α-cristobalite SiO2(101) with 4.9 single silanols per nm², band of the rock of CH3 bonded to N (the 2nd highest in wavenumber of 3 such; one mode per cell) at the reacting site after the step O-Hf(C5H5)(NMe2)2* → O-HfH(C5H5)(NMe2)* + MeN=CH2 (earlier: HfCp(NMe2)3 binds at O-H and loses NMe2 as HNMe2), 1.6 nm² cell by r2SCAN+rVV10 (remark: not checked against measurements; the product may have lower forms) => infrared intensity (per cell, field normal to the surface) 0.2 km/mol
Si(100)-(2×1), with one OH and one H on each dimer, and every OH on the same side of the row, band of the bend of OH bonded to Si (mixed with the motion of the slab's own bonds; 2 modes per cell) at the reacting site before the step O-H* + Hf(NEtMe)4 → O-Hf(NEtMe)3* + HNEtMe, 1.2 nm² cell by GGA-PBEsol (remark: not checked against measurements; rough, from few k-points) => infrared intensity (per cell, summed over both in-plane directions) 220 km/mol